Calculated properties

[HSE06 on r2SCAN geometries] In-Ga-Zn oxide (amorphous, 1:3:2 metal atomic ratio), Ga atom (bonded to 5 O; to 6 O without the defect; 2.22 Å from the defect) at an O vacancy holding one H (charge -1; as H on metal; the missing O was bonded to 2 Ga and 1 Zn; nearest metals Zn at 1.2 Å, Ga at 1.8 Å, Ga at 2.2 Å, Zn at 3.1 Å and Zn at 3.6 Å) (remark: such values missed their lab check; a learned potential made the glass; metals trap two of the electrons, and in HSE06 such forms are almost never as stable as charge +1; includes a lasting rearrangement of the glass): ⁷¹Ga C_Q = -11.5 MHz
[LAK on r2SCAN geometries] amorphous InGaZnO4 with a low mass density of 5.24 g cm⁻³, Ga atom (with a share of the trapped electrons; neighbours O at 1.88, 1.91 and 1.93 Å; nearest metal Zn at 2.51 Å; 1.46 Å from the defect) at an O vacancy (charge 0; the missing O was bonded to 1 In, 1 Ga and 1 Zn; nearest metals Ga at 1.5 Å, Zn at 1.7 Å, In at 2.3 Å, Zn at 3.0 Å and Zn at 3.2 Å) (remark: such values missed their lab check; a learned potential made the glass; the structure isn't a minimum in HSE06): ⁷¹Ga C_Q = 21.0 MHz, electric-field-gradient (EFG) asymmetry η = 0.58
[LAK on r2SCAN geometries] In-Ga-Zn oxide (amorphous, 2:1:1 metal atomic ratio), Ga atom (bonded to 5 O; 3.97 Å from the defect) at an O vacancy (charge 0; the missing O was bonded to 3 In and 1 Zn; nearest metals In at 1.8 Å, In at 2.0 Å, Zn at 2.1 Å, In at 2.6 Å and Ga at 3.3 Å) (remark: such values missed their lab check; a learned potential made the glass): ⁷¹Ga C_Q = -14.1 MHz
[r²SCAN] Ga2O3 in the amorphous state, Ga atom (bonded to 6 O; to 5 O without the defect; 3.21 Å from the defect) at interstitial H (charge -1; as a hydroxyl; nearest metals Ga at 2.2 Å, Ga at 2.7 Å, Ga at 3.0 Å, Ga at 3.2 Å and Ga at 3.3 Å) (remark: such values missed their lab check; a learned potential made the glass; metals trap two of the electrons, and in HSE06 such forms are almost never as stable as charge +1; includes a lasting rearrangement of the glass): ⁷¹Ga C_Q = -9.5 MHz, electric-field-gradient (EFG) asymmetry η = 0.55
[HSE06 on r2SCAN geometries] In-Ga-Zn oxide (amorphous, 1:4:1 metal atomic ratio), Ga atom (bonded to 4 O; 2.92 Å from the defect) at an O vacancy (charge +2; the missing O was bonded to 1 In and 2 Ga; nearest metals Ga at 2.4 Å, In at 2.5 Å, Ga at 2.9 Å, Ga at 2.9 Å and Ga at 3.3 Å) (remark: such values missed their lab check; a learned potential made the glass): ⁷¹Ga C_Q = 56.2 MHz
[r²SCAN] In-Ga-Zn oxide (amorphous, 2:2:1 metal atomic ratio), Ga atom (bonded to 5 O; 3.54 Å from the defect) at interstitial H (charge -1; as H on metal; nearest metals In at 2.0 Å, Ga at 2.1 Å, In at 2.2 Å, Ga at 2.6 Å and Ga at 3.0 Å) (remark: such values missed their lab check; a learned potential made the glass; usually not the lowest form at this charge): ⁷¹Ga C_Q = -10.6 MHz, electric-field-gradient (EFG) asymmetry η = 0.45
[HSE06 on r2SCAN geometries] amorphous GaZnO_x (Ga/Zn = 1/2), Ga atom (bonded to 4 O; 2.83 Å from the defect) at interstitial H (charge -1; as H on metal; nearest metals Zn at 1.6 Å, Zn at 1.8 Å, Ga at 2.8 Å, Ga at 2.9 Å and Ga at 3.1 Å) (remark: such values missed their lab check; a learned potential made the glass; usually not the lowest form at this charge): ⁷¹Ga C_Q = 28.5 MHz
[LAK on r2SCAN geometries] amorphous GaZnO_x (Ga/Zn = 5/1), Ga atom (bonded to 4 O at 1.82 to 1.89 Å), defect-free, quenched sample 2 (remark: such values missed their lab check; a learned potential made the glass; the sign means little, as η is near 1): ⁷¹Ga C_Q = -9.0 MHz
[HSE06 on r2SCAN geometries] In-Ga-Zn oxide (amorphous, 1:2:1 metal atomic ratio), Ga atom (bonded to 4 O; 3.37 Å from the defect) at an O vacancy (charge +2; the missing O was bonded to 3 Ga; nearest metals Ga at 2.0 Å, Ga at 2.1 Å, Ga at 2.2 Å, Zn at 2.7 Å and Zn at 3.1 Å) (remark: such values missed their lab check; a learned potential made the glass): ⁷¹Ga C_Q = -10.8 MHz
[r²SCAN] In-Ga-Zn oxide (amorphous, 4:1:1 metal atomic ratio), Ga atom (bonded to 4 O at 1.80 to 1.89 Å), defect-free, quenched sample 1 (remark: such values missed their lab check; a learned potential made the glass): ⁷¹Ga C_Q = 20.1 MHz, electric-field-gradient (EFG) asymmetry η = 0.68
[LAK on r2SCAN geometries] amorphous InGaO_x (In/Ga = 1/5), Ga atom (bonded to 4 O; 3.73 Å from the defect) at an O vacancy (charge +2; the missing O was bonded to 3 Ga; nearest metals Ga at 1.7 Å, Ga at 2.1 Å, Ga at 2.2 Å, Ga at 2.4 Å and Ga at 3.2 Å) (remark: such values missed their lab check; a learned potential made the glass): ⁷¹Ga C_Q = -12.0 MHz
[HSE06 on r2SCAN geometries] In-Ga-Zn oxide (amorphous, 2:3:1 metal atomic ratio), Ga atom (bonded to 4 O; to 5 O without the defect; 2.44 Å from the defect) at an O vacancy (charge +2; the missing O was bonded to 2 Ga and 1 Zn; nearest metals Zn at 1.6 Å, Ga at 2.4 Å, Ga at 2.7 Å, Zn at 3.5 Å and Ga at 3.5 Å) (remark: such values missed their lab check; a learned potential made the glass): ⁷¹Ga C_Q = 23.1 MHz
[r²SCAN] In-Ga-Zn oxide (amorphous, 1:1:2 metal atomic ratio), Ga atom (bonded to 4 O at 1.83 to 1.90 Å), defect-free, quenched sample 1 (remark: such values missed their lab check; a learned potential made the glass; the sign means little, as η is near 1): ⁷¹Ga C_Q = 15.6 MHz, electric-field-gradient (EFG) asymmetry η = 0.94
[HSE06 on r2SCAN geometries] In-Ga-Zn oxide (amorphous, 4:2:3 metal atomic ratio), Ga atom (bonded to 5 O; 3.87 Å from the defect) at an O vacancy holding two H (charge 0; as two H on metals; the missing O was bonded to 3 In and 1 Zn; nearest metals Zn at 2.1 Å, In at 2.2 Å, In at 2.3 Å, In at 2.5 Å and Zn at 3.1 Å) (remark: such values missed their lab check; a learned potential made the glass): ⁷¹Ga C_Q = 8.9 MHz
[LAK on r2SCAN geometries] amorphous In-Ga-Zn oxide (In:Ga:Zn = 2:1:2), Ga atom (bonded to 4 O; to 5 O without the defect; 2.08 Å from the defect) at an O vacancy (charge +2; the missing O was bonded to 2 In, 1 Ga and 1 Zn; nearest metals Ga at 2.1 Å, Zn at 2.4 Å, In at 2.4 Å, In at 2.6 Å and Ga at 3.2 Å) (remark: such values missed their lab check; a learned potential made the glass; the sign means little, as η is near 1): ⁷¹Ga C_Q = -21.4 MHz
[r²SCAN] amorphous GaZnO_x (Ga/Zn = 1/1), Ga atom (bonded to 4 O; 4.00 Å from the defect) at an O vacancy (charge 0; the missing O was bonded to 1 Ga and 3 Zn; nearest metals Zn at 1.5 Å, Ga at 1.7 Å, Zn at 1.8 Å, Zn at 2.5 Å and Ga at 3.3 Å) (remark: such values missed their lab check; a learned potential made the glass; the sign means little, as η is near 1): ⁷¹Ga C_Q = -4.0 MHz, electric-field-gradient (EFG) asymmetry η = 0.93
[r²SCAN] amorphous GaZnO_x (Ga/Zn = 1/5), Ga atom (bonded to 4 O; 4.00 Å from the defect) at an O vacancy holding one H (charge +1; as H on metal; the missing O was bonded to 1 Ga and 2 Zn; nearest metals Ga at 1.9 Å, Zn at 2.0 Å, Zn at 2.6 Å, Zn at 2.8 Å and Zn at 2.9 Å) (remark: such values missed their lab check; a learned potential made the glass; includes a lasting rearrangement of the glass): ⁷¹Ga C_Q = -19.2 MHz, electric-field-gradient (EFG) asymmetry η = 0.07
[LAK on r2SCAN geometries] In-Ga-Zn oxide (amorphous, 10:1:1 metal atomic ratio), Ga atom (bonded to 4 O at 1.82 to 1.89 Å), defect-free, quenched sample 2 (remark: such values missed their lab check; a learned potential made the glass): ⁷¹Ga C_Q = 16.5 MHz